compound	symmetry	system	method	remark	result
In6Se3Te2S	Cm	-	PBE+D3(BJ)	doubtful: the gap is so narrow that the bands may be inverted	hole mass (harmonic mean over directions) 0.106 m_e
trigonal Sc4GeTe7	P-3m1, trigonal	Sb_Te center (site 4 of 4), on 1 of 21 sublattice sites	r2SCAN+rVV10	-	substitution energy 1.33 eV
HfMo2Si6	C222	(001) surface, 19.5 Å film	PBEsol	-	surface energy 2.26 J/m2
monoclinic hafnium zirconium sulfide HfZrS4	C2/m, monoclinic	nanosheet, 2-layer	vdW-DF-cx	-	electron affinity 5.36 eV
tetragonal platinum nickel silicide PtNiSi2	P4mm, tetragonal	-	PBEsol	-	lattice constant a 3.263 Å; lattice constant c 4.854 Å; density 9.957 g/cm³; mean distance to the nearest neighbour 2.352 Å; mean distance from Si to its 10 nearest neighbours 2.575 Å
tetragonal lithium nitride hydride	I41/a, tetragonal	(110) face, slab thickness = 6.8 Å	PBEsol	-	surface energy 0.85 J/m2
fluorite-type AuIn2	-	(110) face, slab thickness = 11.6 Å	LDA	doubtful	density of states within about 0.2 eV of the Fermi level 0.389 states/eV per atom
orthorhombic HfZrTiSiO8	Imm2, orthorhombic	-	PBEsol	doubtful: the cell and its end members may not have kept one structure	energy of mixing from HfZrTi2O8 and HfZrSi2O8 in the Imm2 structure -1.153 meV/atom
Ag4BrCl3	Pm-3m	-	PET-OMAD-S (machine-learned potential)	-	shear modulus (Hill average) 8.74 GPa; Young's modulus (Hill average) 24.91 GPa; energy of mixing from AgBr and AgCl in the Fm-3m structure 4.519 meV/atom; Poisson's ratio (Hill average) 0.425; longitudinal speed of sound in a polycrystal 3.298 km/s; transverse speed of sound in a polycrystal 1.194 km/s
rhombohedral Au-Cd-Sn-Pb compound Au9Cd3Sn2Pb	R3, rhombohedral	-	MACE-MPA-0 (machine-learned potential)	-	shear modulus (Hill average) 9.84 GPa; Young's modulus (Hill average) 28.18 GPa; highest zone-centre vibration of the computed cell 130.8 cm⁻¹; Poisson's ratio (Hill average) 0.432; longitudinal speed of sound in a polycrystal 2.553 km/s; transverse speed of sound in a polycrystal 0.883 km/s
monoclinic Mo4SeTe7	Pm, monoclinic	-	LDA	-	calculated widest gap near the Fermi level 0.640 eV; calculated gap between filled and empty levels 0.640 eV
rhombohedral rubidium lanthanum sulfide RbLaS2	R-3m, rhombohedral	Va_S× center, (0001)-oriented, in-plane biaxial strain of -2%, supercell size 28 atoms	PBE	doubtful: the moment doesn't fit the electron count, so bands are partly filled on this k-mesh	net spin moment of the cell 0.748 μB; largest spin moment on one atom 0.042 μB
iron	-	(001)-oriented slab, ca. 9 Å thick, outermost iron exchanged for cobalt	PBEsol	-	density of states within about 0.2 eV of the Fermi level 1.462 states/eV per atom; spin polarisation near the Fermi level -65.19 %; largest spin moment on one atom 2.424 μB
tetragonal Fe-Co-Ni compound Fe2CoNi	P4/mmm, tetragonal	-	r2SCAN	-	density of states within about 0.4 eV of the Fermi level 0.870 states/eV per atom; spin polarisation near the Fermi level -68.09 %; largest spin moment on one atom 3.079 μB
rhombohedral In2PSb	R3m, rhombohedral	(11-20) face, slab thickness = 6.6 Å	PBEsol	-	ionization energy 4.86 eV
monoclinic lead hafnium titanium oxide Pb5HfTi4O15	Cm, monoclinic	Va_Ti× center (site 2 of 4), 25-atom host supercell	HSE03	-	calculated widest gap near the Fermi level 1.984 eV; calculated gap between filled and empty levels 1.984 eV
monoclinic manganese cobalt oxide MnCo3O4	C2/m, monoclinic	N_O center (4-fold site), on 1 of 12 sublattice sites	HSE06	-	net spin moment of the cell 33 μB; largest spin moment on one atom 4.003 μB
CuIn4	Ccce	(110) surface, 11.0 Å film	LDA	-	work function 4.30 eV
orthorhombic Si2CGe	Pmn21, orthorhombic	B_C center, 25% B-doped	PBEsol	-	density of states within about 0.4 eV of the Fermi level 0.103 states/eV per atom
orthorhombic yttrium scandium indium nitride YScInN3	Imm2, orthorhombic	-	PBE	-	mean electron mass 0.40 m_e
monoclinic AlGa3PSb3	Pm, monoclinic	-	PBEsol	-	volume 26.5 Å³/atom
MgMn3F8	Immm	-	PBE	-	largest spin moment on one atom 4.564 μB
monoclinic potassium antimonide KSb2	C2/m, monoclinic	(010) face, slab thickness = 8.4 Å	rSCAN	-	electron affinity 3.61 eV
SiGe	P3m1	S substituting for Ge (site 1 of 3), 1 in 12	r2SCAN	doubtful: it includes the strain energy of another functional's geometry	substitution energy 1.32 eV